First-principles data

Pb3Be3S2Se4 (Cm), +1.5% uniaxial strain along [010], other dimensions held | TASK (remark: doubtful) | electron effective mass 1.08 mₑ
K2CdTiO4 (I-4), +3.38% shear strain between [001] and [110] | mBEEF (remark: doubtful) | directionally averaged hole effective mass (harmonic mean) 5.282 mₑ
Ni5Si (Cmmm, #65), spins ferromagnetic | TASK | density of states N(E) averaged over approximately E_F ± 0.4 eV 0.830 states/eV per atom | spin polarization near the Fermi level -50.25 % | largest local spin magnetic moment μ_spin 0.419 μB
GeHfRu (Ima2, #46) | r2SCAN+SOC (remark: doubtful: it includes the strain energy of another functional's geometry) | total energy with respect to the P-62m structure -16.05 meV per atom